Calculated properties

With SevenNet-0 (machine-learned potential), we obtain for ordered Sn0.5Ge0.5Se0.5S1.5 in #1 (ε = -1.5% along [001], all other strain components zero) an elastic strain energy of 0.524 meV per atom and an applied uniaxial stress (σ > 0 for tension) of -0.394 GPa. With MACE-MPA-0 (machine-learned potential), we obtain for ordered Mg0.25Cd0.75Te in #156 (uniaxially strained by +2% along [11-20]) an elastic strain energy of 1.407 meV per atom and an applied uniaxial stress (σ > 0 for tension) of 0.620 GPa.